Calculated properties

According to HSE06 hybrid DFT, brownmillerite-type AlMnO$_5$Sr$_2$ has a computed lowest direct bandgap of 2.99 eV. According to r2SCAN+rVV10, RbMnAuTe2 [Cmme] has a computed lowest direct bandgap of 1.82 eV and a computed band-gap energy (incl. SOC) of 1.70 eV.